Formula  Space group  System  Theory  Remark  Result  experiment
Pb2SnCGe2  I-4m2  +5.4% shear deformation between [001] and [110]  GGA-PBEsol  without LO-TO splitting  top zone-centre optical mode 408 1/cm  -
hcp cadmium  -  -1.5% [11-20] uniaxial strain  r²SCAN  doubtful  average band velocity magnitude at EF 12.41 10⁵ m/s  -
ordered Nb0.5Ta0.5WSi  Fmm2  in the HfTaW2Si2 lattice  r²SCAN  -  λe-ph 0.939; electron mean free path at 300 K 2.263 nm  -
AgLaCaSe3  P2_1/m  -  GGA-PBEsol  -  electron band mass 0.44 m0  -
IrBaGeO6  P312  -  rev-vdW-DF2  not the ground state; doubtful  ΔEf -1.69 eV per atom  -
ScRhAu2  P4/mmm  -  AM05  without LO-TO splitting  top zone-centre optical mode 245 1/cm  -
Pd2IrMg6  P-3m1  -  GGA-PBEsol  without LO-TO splitting  top zone-centre optical mode 321 1/cm  -
Ga2AlSb2As  Imm2  -  GGA-PBEsol  -  electron band mass 0.04 m0  -
V2Ta3TiN6  R32  -  optB86b-vdW  -  volume 9.8 A^3/atom  -
LuNa3BrCl5  P1  -  r²SCAN  -  static relative permittivity 6.2  -
TiF (titanium monofluoride)  R-3m  (0001) biaxial strain, ε = -2%  r2SCAN+D3(BJ)  without LO-TO splitting  top zone-centre optical mode 556 1/cm  -
SnAs4Se7  P-3m1  -  rVV10  doubtful: the gap is so narrow that the bands may be crossed or inverted  calculated bandgap energy 0.13 eV  -
SnPdBa  P6_3/mmc  -  GGA-PBEsol  -  ρλ along the c-axis 25.23 10⁻¹⁶ Ω m²  -
TaTlF6  R-3  -  TM  -  ΔEf -2.91 eV per atom  -
NaHS (sodium hydrogen sulfide)  I4/m  (001) biaxial strain, ε = -1.2%  LDA  -  volume 15.3 A^3/atom  -
Cd2YSbO6  R3  -  SevenNet-l3i5+D3(BJ) (machine-learned potential)  -  ΔEf -1.93 eV per atom  -
CuIrMg4  I422  under 7.5 GPa pressure  r²SCAN  without LO-TO splitting  top zone-centre optical mode 341 1/cm  -
chalcostibite copper antimony disulfide  Pnma  +1.2% [100] uniaxial strain  TPSSh  -  calculated Eg (direct) 1.500 eV  unstrained CuSbS2 (Pnma): smallest direct gap = 1.6 eV (300 K, optical absorption)
Cu  Fm-3m  +1% biaxial strain in the (110) plane  r²SCAN  -  ρ_calc 9.122 g/cm³; mean nearest-neighbor separation 2.509 angstrom; min. Cu–1NN distance 2.509 angstrom; distance from Cu to its farthest first-shell neighbor 2.553 angstrom; out-of-plane strain normal to (110) -0.749 %  unstrained Cu (cubic, Fm-3m): density = 8.96 g/cm³ (298 K)
ordered Mg0.75Zn0.25S  R-3m  in the Mg3ZnSe4 lattice  r²SCAN  -  frequency of the lowest Γ-point optical mode (negative values denote imaginary frequencies) -81.83 1/cm  -
Ga2Ca3O6  I4/mmm  -  r2SCAN+D3(BJ)-ATM  -  volume 12.1 A^3/atom  -
CrSbF6  R-3  -  PBEsol0  -  volume 15.5 A^3/atom  -
PbZn2O4  Cmmm  -  r2SCAN-L  -  density of states N(E) averaged over approximately EF ± 0.2 eV 0.117 states/eV per atom  -
Zn2CdCaS4  Amm2  -  r²SCAN  -  electron band mass 0.20 m0  -
LaAuAl  Imm2  on the lattice of LaZnAl  rVV10  -  calculated bandgap energy 0.00 eV  -
ZrGeO4 (zirconium germanate)  I-4m2  -  GGA-PBEsol  -  ΔEf -2.50 eV per atom  -
RuW  Pm-3m  -  LDA  doubtful  volume 14.5 A^3/atom  -
Al3PdAg2Zr3  P-62m  -  HSE  -  ΔEf -0.50 eV per atom  -
C15 Ir2Lu  -  -  HSE  -  density of states N(E) averaged over approximately EF ± 0.2 eV 0.445 states/eV per atom  -
AlGaLiSc  Pmmm  -  HSE  -  ΔEf -0.42 eV per atom  -
CsNO3 (cesium nitrate)  Pmmn  (100) biaxial strain, ε = +1%  GGA-PBEsol  -  ΔE vs. the undeformed cell 0.488 meV/atom; direction-averaged in-plane stress σip (positive for tension) 0.436 GPa  -
YGaSi2  P4/mmm  on the lattice of YGaAl2  r2SCAN+rVV10  doubtful  average band velocity magnitude at EF 7.550 10⁵ m/s  -